DFT results

| Compound | System | Theory | Remark | Activation energy of the vacancy hop relative to Ru's own (barrier difference less binding) [eV] |
|---|---|---|---|---|
| Bi on Ru's site in amorphous Ru50Ta50 | mean over sites | r²SCAN | this method missed its lab check; a learned potential made the glass; some hops differ from the host atom's; only 1 site gave a value; sites were chosen for an easy hop of the host's atom | -1.15 |